ordered Hf₀.₂₅Ti₀.₇₅O₂ in C222 by MACE-MPA-0 (machine-learned potential) → E_mix (ref. TiO₂ and HfO₂, both I41/amd) 6.077 meV per atom